{"formula": "monoclinic hafnium oxide", "sg": "P21/c, #14", "case": "substitutional Pd on the Hf site, charge +1, spin 1/2, about C1 symmetry, nucleus: O with 3 Hf at 2.04 to 2.18 Å, 2.72 Å from the atom with the most spin", "xc": "PBEsol on HSE06 geometries", "a_iso(¹⁷O) [MHz]": -6.64, "uniaxial hyperfine constant b of the oxygen-17 nucleus (A∥ = a + 2b) [MHz]": -13.4, "e²qQ/h for ¹⁷O [MHz]": 1.20, "∫(ρ↑ − ρ↓) dV over the atom's Voronoi cell [electrons]": 0.086}
{"formula": "monoclinic zirconia", "sg": "P21/c, #14", "case": "Cl–Ga complex (Cl(O)–Ga(Zr)), charge +1, spin 1/2, on the O site with 3 Zr at a mean 2.09 Å, about C1 symmetry, nucleus: O with 3 Zr at 2.10 to 2.18 Å and 1 O at 2.26 Å, 2.26 Å from the atom with the most spin", "xc": "r²SCAN on HSE06 geometries", "remark": "this charge is never the stable one; in a test radical the isotropic part was over 25% off the all-electron value", "a_iso(¹⁷O) [MHz]": -63.8, "uniaxial hyperfine constant b of the oxygen-17 nucleus (A∥ = a + 2b) [MHz]": -51.3}